Calculated properties

With PBE0-D3(BJ), we obtain for gaseous InH2I a In-H distance (centre to ligand) of 1.709 Å, a In-I distance (centre to ligand) of 2.674 Å, an intrinsic atomic orbital charge on the central In of 0.58 e and a Bader charge on the central In of 1.13 e.
With PBEsol on HSE06 geometries, we obtain for Al on the Zr site in HfZrO₄ (#7) (polar orthorhombic phase, Hf and Zr in alternate (001) planes, charge +1, spin 1, about C1 symmetry, nucleus: Zr with 7 O at 2.00 to 2.51 Å, 2.51 Å from the atom with the most spin) (remark: a lower, rearranged state exists; the isotropic part lacks core polarization) an axial ⁹¹Zr hyperfine coupling b (A∥ = a + 2b) of -0.12 MHz.
With r2SCAN+rVV10, we obtain for the etch step (*Si)SiF3 + HF(g) → *SiH + SiF4(g) (HF breaking the last Si-Si back bond; once the site has reacted with 2 HF) on hydrogen-passivated Si₀.₅Ge₀.₅(100)-2×1 surface with a single H bonded to every dimer atom (Si site with initial bond lengths Si–F 1.58, 1.59, 1.59 Å and Si–Si 2.33 Å, 2.33 Å bond cleaved, 1.22 nm² cell) (remark: one random arrangement of the alloy) a change in the cell's outward dipole (at the transition state, from the surface before the step) of -0.08 e Å, a Hirshfeld charge of the reacting F atom (at the transition state) of -0.11 e and a Hirshfeld charge of the reacting H atom (at the transition state) of 0.05 e.
Calculations on polar orthorhombic (Pca21) Hf₀.₅Zr₀.₅O₂ with Ge on 6.25% of the cation sites (film orientation (001), -2% biaxial strain, Hf₁₅Zr₁₅Ge₂O₆₄ simulation cell, one quasi-random structure) with r2SCAN+rVV10 yield a density of 8.323 g/cm³ and an effective polar phonon frequency of 319 cm-1.
Calculations on the gas-phase reaction Ru(CO)4(CNMe) → Ru(CO)3(CNMe) + CO (CNMe: methyl isocyanide) with PBE0-D3(BJ) yield a Ru-C distance to the leaving ligand in the reactant of 1.934 Å, a total Wiberg-Mayer bond order to the leaving ligand of 0.80, a relaxed force constant of the bond that breaks of 241 N/m, a Bader charge on the leaving ligand in the reactant of -0.21 e and an electronic dissociation energy to unrelaxed fragments of 189 kJ/mol.
Calculations on an ordered monolayer of the sulfonic acid C10H5F17O3S (R-SO3H → RSO3* + ½ H2, R = 1H,1H,2H,2H-perfluorodecyl) on bare W(110) (2.83 molecules per nm², 1 per cell) with rev-vdW-DF2 (remark: this kind of calculation missed its lab check; such tilts were far too large) yield a tilt of the tails from the surface normal of 49 degrees.
Calculations on the Frank partial of vacancy type in ZnTe (F-43m) (Burgers vector 1/3⟨111⟩, line along ⟨110⟩, fault plane (111), lowest core structure found, dipole array with cores 20 Å apart) with HSE06 on r2SCAN geometries (remark: this method missed its lab check) yield a highest filled level above the bulk valence band (over both cores, with a bulk gap of 2.24 eV) of 0.86 eV and a lowest empty level above the bulk valence band (over both cores, with a bulk gap of 2.24 eV) of 1.66 eV.
Calculations on wurtzite AlN with Ca on 8.33% of the cation sites and Zr on 8.33% of the cation sites ((0001) film at -3% biaxial strain, one quasi-random Al40Ca4Zr4N48 cell, single domain) with r2SCAN+rVV10 (remark: this method missed its lab check) yield a piezoelectric constant d33,f of a clamped film (along its normal) of 2.93 pm/V.
Calculations on SiH₃Cl-adsorbed α-cristobalite SiO₂ (101) surface, 4.9 single silanol groups/nm² (molecularly adsorbed at 0.61 per nm²) with r2SCAN+rVV10 yield a shortest hydrogen bond (O-H···Cl, from the surface's H to the acceptor) of 2.34 Å, a largest change in Si-Cl bond length on adsorption of 0.034 Å and a largest change in Si-H bond length on adsorption of -0.006 Å.
With r2SCAN, we obtain for an In atom (bonded to 6 O; 3.31 Å from the defect) at an O vacancy holding two H (charge +2; as one H on metal and a hydroxyl; the missing O was bonded to 3 In; nearest metals In at 1.8 Å, In at 2.2 Å, In at 2.3 Å, In at 3.7 Å and In at 3.7 Å) in amorphous In-Ga oxide (In:Ga = 3:1) (remark: not checked against measurements; a learned potential made the glass; without the cell's charged background, about 0.2 eV higher per unit of positive charge; with the core hole its sign may differ) an initial-state In 1s binding-energy shift (relative to its element's mean in the defect-free film) of 0.41 eV and an initial-state In 1s binding-energy shift (relative to the same atom without the defect) of 0.13 eV.
Calculations on N on the P site in zinc-blende BP (uncharged) with PBEsol yield a distance from N to B (the 4 nearest B) of 1.70 Å and a stretching force constant between N and B (the 4 nearest B) of 3.5 eV/Å².
With LAK on r2SCAN geometries, we obtain for an O atom (bonded to 1 In and 2 Ga; 2.70 Å from the defect) at an O vacancy holding one H (charge -1; as H on metal; the missing O was bonded to 3 In and 1 Ga; nearest metals Ga at 2.3 Å, In at 2.3 Å, In at 2.4 Å, In at 2.5 Å and Zn at 3.1 Å) in amorphous In-Ga-Zn oxide (In:Ga:Zn = 1:2:1) (remark: such values missed their lab check; a learned potential made the glass; it may ionize in a larger cell; metals trap two of the electrons, and in HSE06 such forms are almost never as stable as charge +1; includes a lasting rearrangement of the glass) a quadrupole coupling C_Q of ¹⁷O of 5.45 MHz.
With CCSD(T)//ωB97X-D3(BJ), we obtain for electron-impact cracking of LaBr₂(NH₂) gas to LaBr(NH₂)⁺ + Br + 2e⁻ (remark: not checked against measurements) a thermochemical threshold energy at 0 K of 10.12 eV.
With r2SCAN, we obtain for an O atom (bonded to 2 In and 1 Ga; 3.24 Å from the defect) at an O vacancy holding one H (charge +1; as H on metal; the missing O was bonded to 2 In and 1 Ga; nearest metals In at 2.1 Å, In at 2.2 Å, Ga at 2.9 Å, Zn at 3.8 Å and Zn at 4.1 Å) in InGaZnO₄ (amorphous, low density, 5.53 g/cm³) (remark: not checked against measurements; a learned potential made the glass; without the cell's charged background, about 0.2 eV higher per unit of positive charge; with the core hole its sign may differ) an initial-state O 1s binding-energy shift (relative to its element's mean in the defect-free film) of -0.28 eV and an initial-state O 1s binding-energy shift (relative to the same atom without the defect) of 0.00 eV.
Calculations on bond scission in a free Mg(SiH₃)Cl molecule to form MgCl and SiH₃ with PBE0-D3(BJ)//ωB97X-D3(BJ) (remark: not checked against measurements) yield a bond dissociation energy at 0 K of 2.44 eV.
Calculations on the fcc Ir(111) / 3.5 S atoms per nm² / fcc Ir(111) junction (listed from the bottom up, close-packed rows parallel, the two leads twinned) with PBEsol + spin-orbit coupling + Landauer transport (remark: the same calculation in r2SCAN missed its lab check on sharp joins of pure metals; an idealized interface) yield a specific resistance of 0.535 fΩ m², a mean electron reflection probability of 49.2 % and a Landauer conductance per area of 0.9196 ×10¹⁵ S/m².
With scalar-relativistic r2SCAN, we obtain for an isolated neutral Sb–Hg atom pair (most stable electronic state found) a highest occupied orbital energy (0.9 Å apart) of -1.66 eV, a highest occupied orbital energy (1 Å apart) of -2.69 eV, a highest occupied orbital energy (1.1 Å apart) of -5.72 eV, a highest occupied orbital energy (1.2 Å apart) of -6.06 eV, a highest occupied orbital energy (1.3 Å apart) of -5.69 eV and a highest occupied orbital energy (1.4 Å apart) of -5.39 eV.
With r2SCAN on r2SCAN+rVV10 geometries, we obtain for 2H-stacked WS₂ (P63/mmc) in which chlorine substitutes for 1.56% of the sulfur atoms (impurity density 5.7×10²⁰ cm⁻³) (layered bulk crystal, periodic neutral dopants, pristine r2SCAN+rVV10 cell, no SOC) (remark: the same calculation in HSE06 missed its lab check) an optical effective mass along c (undoped host with as many electrons in rigid bands) of 0.566 m_e and an optical effective mass perpendicular to c (undoped host with as many electrons in rigid bands) of 0.623 m_e.
Calculations on the aqueous cleavage of the Si-H bond of Si(SiH3)3-H (a cluster model of silicon) by HO2⁻ (keeping its O-O bond) (3 additional explicit water molecules, 1 M etchant, associative mechanism) with r2SCAN-D4/SMD//B3LYP-D4 (remark: this method missed its lab check) yield a Gibbs energy barrier at 25 °C (largest rise from the reactants or any minimum reached first) of 62.2 kJ/mol and a log10 of the Eyring rate per bond in s⁻¹ (25 °C, 1 mol/L of etchant) of 1.9.
Calculations on SiC (#186) (4H, uniaxial tensile stress along [21̄1̄0]) with r2SCAN yield a strain energy (at 15% tensile strain) of 269.8 meV/atom, a strain energy (at 17.5% tensile strain) of 348.6 meV/atom, a strain energy (at 20% tensile strain) of 432.0 meV/atom, a strain energy (at 22.5% tensile strain) of 518.4 meV/atom, a strain energy (at 25% tensile strain) of 606.4 meV/atom and a strain energy (at 27.5% tensile strain) of 694.7 meV/atom.
Calculations on Hacac adsorbed on Al/Ir-terminated IrAl(110) (Hacac: acetylacetone (enol)) with rev-vdW-DF2 yield a shortest bond from adsorbate O to surface Al of 1.86 Å, a shortest bond from adsorbate C to surface Ir of 2.16 Å, a longest C-C bond length within the adsorbate of 1.52 Å and a longest C-O bond length within the adsorbate of 1.52 Å.
Calculations on the gas-phase reaction Ti(OtBu)4 + HF → TiF(OtBu)3 + tBuOH with PBE0-D3(BJ) (remark: not checked against measurements; the reactants first form a complex; the barrier from the reactants' complex may be much higher) yield an activation enthalpy at 298 K (one step, from separated reactants) of -23.6 kJ/mol and an activation entropy at 298 K and 1 bar (one step, from separated reactants) of -164 J/(mol K).
Calculations on the ligand transfer F* + BCl3 → Cl* + BFCl2, which hands Cl to a top Hf atom (originally bonded to 6 F) on amorphous HfF₄ (surface unit cell of 1.39 nm²) with HSE06-D3(BJ)//r2SCAN+rVV10 (remark: not checked against measurements; one site of one small amorphous model) yield an adsorption energy before reaction (negative if bound) of -0.61 eV, a reaction energy (from the separated reactants to the separated products) of -0.44 eV, a reaction energy (from the separated reactants to the adsorbed products, before desorption) of -0.65 eV and a desorption energy of the gaseous product of 0.21 eV.
With r2SCAN+rVV10 on r2SCAN geometries, we obtain for interstitial In in amorphous SiOCN containing 11% H (mean of per-cell minimum-energy sites) (remark: not checked against measurements; the glass is a bond-switching model; charge or spin leaves the guest in some cells; inside a band) a transition level above valence band (+3/+2) of -0.92 eV and a transition level above valence band (+2/+1) of -0.49 eV.
With CCSD(T)//PBE0-D3(BJ), we obtain for the gas-phase reaction SnH3F → SnH3 + F a bond dissociation enthalpy at 298 K of 487.9 kJ/mol.
With LAK ΔSCF on r2SCAN geometries, we obtain for an O atom (bonded to 2 Zr at 2.14 to 2.37 Å and 2 Hf at 2.14 to 2.15 Å; 3.3 Å from the defect's centre; 3.9 Å into the orthorhombic Hf0.5Zr0.5O2 from the electrode's outer plane that the polarization points away from) at N on O's site (1.4 Å outside the electrode's outer plane that the polarization points away from) in a stack of orthorhombic Hf₀.₅Zr₀.₅O₂ thin film between (111)-oriented TiN electrodes (remark: atoms' shifts narrowly missed their lab check; one small model of the interface; the stack's own moments are left out; the oxide's binding energies are probably too high) a core-level O 1s binding energy (from the Fermi level, calibrated to one measured line) of 531.63 eV.
Calculations on the reaction Si(SiH₃)(g) → Si(g) + SiH₃(g) with PBE0-D3(BJ)//ωB97X-D3(BJ) (remark: not checked against measurements) yield a bond dissociation energy at 0 K of 2.51 eV.
Calculations on the gas-phase dissociative electron attachment e⁻ + IrMeF2 → IrMeF + F⁻ with CCSD(T)//ωB97X-D3(BJ) (remark: not checked against measurements; a ground state's spin is unsure) yield a thermochemical threshold energy at 0 K of 1.17 eV.
Calculations on the reaction O-ZnEt* + N2O → O-Zn(OEt)* + N2 (oxidant's insertion; following O-H* + ZnEt2 → O-ZnEt* + C2H6; the grafted Zn is bonded to one O and one OH of the surface) on hydroxylated wurtzite ZnO(0001), OH_br density = 5.6 nm⁻² (br = bridging) (surface cell area 1.08 nm²) with r2SCAN+rVV10 (remark: the polar slab has an unscreened field) yield a zero-point correction to the adsorption energy before reaction of 0.03 eV and a zero-point correction to the reaction energy (from the separated reactants to the separated products) of 0.00 eV.
Calculations on Be-substituted wurtzite ZnO (8.33% cation-site substitution) (unstressed, disorder represented by a single Zn₄₄Be₄O₄₈ quasirandom cell) with r2SCAN+rVV10 yield a volume per cation site of 22.40 Å³, a c/a ratio of 1.612 and a mean internal parameter u of 0.3795.
Calculations on interstitial H (charge 0; as H on metal; nearest metals Zn at 2.0 Å, In at 2.2 Å, Zn at 2.6 Å, In at 2.8 Å and In at 3.1 Å) in amorphous indium gallium zinc oxide with an atomic ratio of In:Ga:Zn = 4:1:1 with HSE06 on r2SCAN geometries (remark: not checked against measurements; a learned potential made the glass; the structure isn't a minimum in HSE06; this form is never the stable one in HSE06) yield a standard deviation of the whole ESR pattern from In, Ga and H hyperfine splittings of 37.5 mT, a standard deviation of the whole ESR pattern from In, Ga and H hyperfine splittings (without the nucleus that adds most) of 21.3 mT and a participation ratio of the spin (as a share of a cell of about 170 atoms) of 0.025.
Calculations on a Ga atom (bonded to 4 O; 2.42 Å from the defect) at interstitial H (charge -1; as a hydroxyl; nearest metals Ga at 2.4 Å, Ga at 2.7 Å, Ga at 2.8 Å, Ga at 2.9 Å and Ga at 3.1 Å) in amorphous Ga₂O₃ with r2SCAN (remark: such values missed their lab check; a learned potential made the glass; metals trap two of the electrons, and in HSE06 such forms are almost never as stable as charge +1) yield a quadrupole coupling C_Q of ⁷¹Ga of -27.0 MHz and a field-gradient asymmetry η of 0.87.